First-principles data

DFT (r2SCAN) run on cubic perovskite SrNbO3 (Pm-3m), at 15 GPa finished: theoretical E_g = 0.00 eV
SOGGA run on Ag5Si (Amm2) finished: theoretical E_g = 0.00 eV